First-principles data

| formula | symmetry | theory | remark | formation energy [eV atom⁻¹] |
|---|---|---|---|---|
| In8PAs7 | R3m, No. 160 | PBEsol+D3 | doubtful: it includes the strain energy of another functional's geometry | -0.21 |